Simulation summary

slab of Si(110) whose top-layer atoms are each capped with one H, etch step (*Si)(*SiH)2Si• + CH3Cl(g) → (*Si)(*SiH)2SiCl + CH3(g) (the dangling bond taking Cl from CH3Cl), 1.25 nm² cell by rev-vdW-DF2//r2SCAN+rVV10 (remark: r2SCAN+rVV10 missed its lab check on barriers; semilocal DFT tends to lower or remove radicals' barriers) -> activation barrier (from the adsorbed state) 0.21 eV, transition-state energy (relative to the separated reactants) 0.00 eV, reverse barrier (from the adsorbed products) 0.49 eV, overall barrier (largest rise from any state to a later one, desorption included) 0.21 eV
reaction Cu(dmap)* → Cu* + dmap* on Al/Cu-terminated θ-CuAl2(101), dmap: 1-dimethylamino-2-propoxide by harmonic transition-state theory on RPBE//rev-vdW-DF2 -> log10 of the forward rate constant in s⁻¹ (200 °C) 9.7, log10 of the forward rate constant in s⁻¹ (300 °C) 10.2, log10 of the forward rate constant in s⁻¹ (400 °C) 10.6, log10 of the backward rate constant in s⁻¹ (300 °C, per site at unit coverages) 9.6
amorphous 1:3:6 indium-gallium-zinc oxide, In atom (bonded to 6 O; 3.40 Å from the defect) at interstitial H (charge -1; as a hydroxyl; nearest metals Ga at 2.5 Å, Zn at 2.7 Å, Ga at 2.8 Å, Zn at 2.9 Å and In at 2.9 Å) by LAK on r2SCAN geometries (remark: such values missed their lab check, which had only other elements; a learned potential made the glass; metals trap two of the electrons, and in HSE06 such forms are almost never as stable as charge +1; includes a lasting rearrangement of the glass; the sign means little, as η is near 1) -> quadrupole coupling C_Q of ¹¹⁵In 86 MHz
α-cristobalite SiO$_2$(101) with a single-silanol surface concentration of 4.9 × 10¹⁴ cm⁻², reaction O-SiH2(NEt2)* + H2O2 → O-SiH2(OOH)* + HNEt2 (co-reactant's ligand exchange; following O-H* + SiH2(NEt2)2 → O-SiH2(NEt2)* + HNEt2; the grafted Si is bonded to one O of the surface), 1.63 nm² cell by transition-state theory on RPBE//r2SCAN+rVV10 (remark: r2SCAN+rVV10 missed its lab check on barriers; other bonds change too) -> log10 of the rate of crossing the barrier in s⁻¹ (from the gas at 1 Torr, per free site, 100 °C) -5.6, log10 of the rate of crossing the barrier in s⁻¹ (from the gas at 1 Torr, per free site, 200 °C) -4.1, log10 of the rate of crossing the barrier in s⁻¹ (from the gas at 1 Torr, per free site, 300 °C) -3.1, log10 of the rate of crossing the barrier in s⁻¹ (from the gas at 1 Torr, per free site, 400 °C) -2.4, log10 of the rate constant of crossing the barrier in s⁻¹ (from the adsorbed state, 100 °C) 2.6, log10 of the rate constant of crossing the barrier in s⁻¹ (from the adsorbed state, 200 °C) 4.7